compound	system	theory	remark	result
In-Ga-Zn oxide (amorphous, 5:1:6 metal atomic ratio)	O atom (bonded to 2 In and 2 Zn; 3.61 Å from the defect) at interstitial H (charge +1; as a hydroxyl; nearest metals Zn at 2.2 Å, Zn at 2.5 Å, In at 2.6 Å, In at 2.7 Å and Ga at 2.9 Å)	r²SCAN	such values missed their lab check; a learned potential made the glass	¹⁷O quadrupole coupling C_Q (eQV_zz/h) 2.14 MHz; EFG asymmetry parameter η 0.79
amorphous In-Ga-Zn oxide (In:Ga:Zn = 2:1:1)	O atom (bonded to 3 In and 1 Zn; 3.27 Å from the defect) at an O vacancy holding one H (charge +1; as H on metal; the missing O was bonded to 2 In and 1 Ga; nearest metals In at 2.1 Å, In at 2.1 Å, Ga at 2.8 Å, Zn at 3.7 Å and Ga at 3.9 Å)	HSE06 on r2SCAN geometries	such values missed their lab check; a learned potential made the glass; includes a lasting rearrangement of the glass	¹⁷O quadrupole coupling C_Q (eQV_zz/h) 2.83 MHz
amorphous InGaZnO4 of low density (5.53 g/cm³)	O atom (bonded to 3 In and 1 Ga at 1.84 to 2.35 Å), defect-free, quenched sample 3	HSE06 on r2SCAN geometries	such values missed their lab check; a learned potential made the glass	¹⁷O quadrupole coupling C_Q (eQV_zz/h) -3.61 MHz
In-Ga-Zn oxide (amorphous, 3:1:2 metal atomic ratio)	O atom (bonded to 3 In; 3.33 Å from the defect) at interstitial H (charge +1; as a hydroxyl; nearest metals In at 2.6 Å, In at 2.7 Å, Ga at 2.9 Å, In at 3.0 Å and Ga at 3.1 Å)	LAK on r2SCAN geometries	such values missed their lab check; a learned potential made the glass	¹⁷O quadrupole coupling C_Q (eQV_zz/h) 5.70 MHz
In-Ga-Zn oxide (amorphous, 4:2:3 metal atomic ratio)	O atom (bonded to 2 In and 1 Ga; 2.39 Å from the defect) at interstitial H (charge -1; as H on metal; nearest metals Ga at 1.8 Å, In at 1.8 Å, Zn at 2.5 Å, In at 2.8 Å and Ga at 2.8 Å)	r²SCAN	such values missed their lab check; a learned potential made the glass; usually not the lowest form at this charge; the sign means little, as η is near 1	¹⁷O quadrupole coupling C_Q (eQV_zz/h) 5.14 MHz; EFG asymmetry parameter η 0.92
amorphous In-Ga-Zn oxide (In:Ga:Zn = 4:1:1)	O atom (bonded to 3 In and 1 Ga; to 2 In and 1 Ga without the defect; 3.08 Å from the defect) at an O vacancy holding one H (charge +1; as H on metal; the missing O was bonded to 2 In and 1 Ga; nearest metals In at 2.0 Å, In at 2.2 Å, Ga at 2.9 Å, In at 3.3 Å and In at 3.9 Å)	LAK on r2SCAN geometries	such values missed their lab check; a learned potential made the glass; includes a lasting rearrangement of the glass	¹⁷O quadrupole coupling C_Q (eQV_zz/h) -3.27 MHz
amorphous In-Ga oxide (In:Ga = 1:2)	O atom (bonded to 4 Ga at 1.88 to 2.07 Å), defect-free, quenched sample 2	r2SCAN with semicore states	such values missed their lab check; a learned potential made the glass	¹⁷O quadrupole coupling C_Q (eQV_zz/h) 1.91 MHz
amorphous Ga2O3	O atom (bonded to 3 Ga; 3.17 Å from the defect) at an O vacancy holding one H (charge -1; as H on metal; the missing O was bonded to 3 Ga; nearest metals Ga at 1.7 Å, Ga at 1.9 Å, Ga at 2.3 Å, Ga at 3.4 Å and Ga at 3.6 Å)	LAK on r2SCAN geometries	such values missed their lab check; a learned potential made the glass; metals trap two of the electrons, and in HSE06 such forms are almost never as stable as charge +1	¹⁷O quadrupole coupling C_Q (eQV_zz/h) 5.14 MHz
amorphous Ga-Zn mixed oxide with a molar Ga-to-Zn ratio of 1:2	O atom (bonded to 1 Ga and 3 Zn; 3.27 Å from the defect) at an O vacancy holding one H (charge +1; as H on metal; the missing O was bonded to 4 Zn; nearest metals Zn at 1.8 Å, Zn at 2.0 Å, Zn at 2.5 Å, Zn at 3.0 Å and Ga at 3.0 Å)	r²SCAN	such values missed their lab check; a learned potential made the glass	¹⁷O quadrupole coupling C_Q (eQV_zz/h) 2.98 MHz; EFG asymmetry parameter η 0.79
amorphous In-Ga mixed oxide with a molar In-to-Ga ratio of 2:1	O atom (bonded to 4 In; 3.99 Å from the defect) at interstitial H (charge -1; as a hydroxyl; nearest metals In at 2.5 Å, Ga at 2.5 Å, In at 2.6 Å, In at 2.6 Å and In at 2.9 Å)	HSE06 on r2SCAN geometries	such values missed their lab check; a learned potential made the glass; it may ionize in a larger cell; metals trap two of the electrons, and in HSE06 such forms are almost never as stable as charge +1; includes a lasting rearrangement of the glass	¹⁷O quadrupole coupling C_Q (eQV_zz/h) 1.56 MHz
amorphous In-Zn mixed oxide with a molar In-to-Zn ratio of 5:1	O atom (bonded to 3 In and 1 Zn at 2.04 to 2.17 Å), quenched sample no. 1, free of defects	r²SCAN	such values missed their lab check; a learned potential made the glass	¹⁷O quadrupole coupling C_Q (eQV_zz/h) 1.90 MHz; EFG asymmetry parameter η 0.80
In-Ga-Zn oxide (amorphous, 1:1:2 metal atomic ratio)	O atom (bonded to 1 In, 1 Ga and 1 Zn; 3.79 Å from the defect) at interstitial H (charge -1; as a hydroxyl; nearest metals Zn at 2.5 Å, In at 2.6 Å, Zn at 2.6 Å, Zn at 2.9 Å and Zn at 3.0 Å)	HSE06 on r2SCAN geometries	such values missed their lab check; a learned potential made the glass; it may ionize in a larger cell; metals trap two of the electrons, and in HSE06 such forms are almost never as stable as charge +1; includes a lasting rearrangement of the glass; the sign means little, as η is near 1	¹⁷O quadrupole coupling C_Q (eQV_zz/h) -2.87 MHz
In-Ga-Zn oxide (amorphous, 10:1:1 metal atomic ratio)	O atom (bonded to 3 In and 1 Zn; 2.81 Å from the defect) at interstitial H (charge -1; as H on metal; nearest metals In at 1.8 Å, In at 2.1 Å, In at 2.9 Å, In at 2.9 Å and In at 3.2 Å)	r²SCAN	such values missed their lab check; a learned potential made the glass; usually not the lowest form at this charge	¹⁷O quadrupole coupling C_Q (eQV_zz/h) 3.25 MHz; EFG asymmetry parameter η 0.58
amorphous Ga-Zn mixed oxide with a molar Ga-to-Zn ratio of 2:1	O atom (bonded to 1 Ga and 3 Zn at 1.80 to 2.11 Å), quenched sample no. 2, free of defects	r²SCAN	such values missed their lab check; a learned potential made the glass	¹⁷O quadrupole coupling C_Q (eQV_zz/h) -5.03 MHz; EFG asymmetry parameter η 0.23
amorphous In-Ga mixed oxide with a molar In-to-Ga ratio of 3:1	O atom (bonded to 3 In at 2.02 to 2.21 Å), quenched sample no. 1, free of defects	HSE06 on r2SCAN geometries	such values missed their lab check; a learned potential made the glass	¹⁷O quadrupole coupling C_Q (eQV_zz/h) 5.34 MHz
amorphous In-Zn mixed oxide with a molar In-to-Zn ratio of 1:3	O atom (bonded to 1 In and 3 Zn; 3.60 Å from the defect) at an O vacancy holding one H (charge -1; as H on metal; the missing O was bonded to 1 In and 3 Zn; nearest metals Zn at 1.5 Å, Zn at 2.0 Å, Zn at 2.1 Å, In at 2.1 Å and In at 3.5 Å)	LAK on r2SCAN geometries	such values missed their lab check; a learned potential made the glass; it may ionize in a larger cell; metals trap two of the electrons, and in HSE06 such forms are almost never as stable as charge +1	¹⁷O quadrupole coupling C_Q (eQV_zz/h) 2.12 MHz